Simulation summary

[PET-OMat-S (machine-learned potential)] Ir2Ag3Cu11 intermetallic (space group P3m1, trigonal) (remark: without LO-TO splitting): top zone-centre optical mode = 247 cm-1
[rev-vdW-DF2] TiPS3 (space group C2/m): ΔH_f = -0.83 eV atom⁻¹
[r2SCAN] GeC3O8 (space group C2): ΔH_f = -1.13 eV atom⁻¹
[PET-MAD-S 1.6 (machine-learned potential)] hafnium tungsten selenide HfWSe4 (space group Pc, monoclinic) (remark: without LO-TO splitting): top zone-centre optical mode = 266 cm-1
[PET-MAD-S 1.6 (machine-learned potential)] ZrSi7C8 (space group P3m1, trigonal): volume per atom = 11.1 Å3/atom
[PBEsol] barium aluminum titanium oxide Ba3Al2TiO8 (space group Cm, monoclinic): shortest bond length from O to its first coordination sphere = 1.763 Å, maximum distance from O to its first-shell neighbors = 2.072 Å
[r2SCAN] Li2NaPb (space group Fm-3m): density of states within about 0.2 eV of the Fermi energy = 0.416 states/eV per atom, Fermi-surface average of v_F = 6.610 10⁵ m/s
[LDA] Ca3In intermetallic (space group Fm-3m, cubic): ΔH_f = -0.28 eV atom⁻¹